isolated Cu adatom at an Co-alloyed B-type step edge on Cu(111) (Co in alternate edge sites) by DFT-PBEsol (remark: the same calculation in r2SCAN+rVV10 missed its lab check on barriers; a lower route may have been missed; the added element's arrangement is assumed) → downhill exchange barrier at the step, from the upper edge 0.191 eV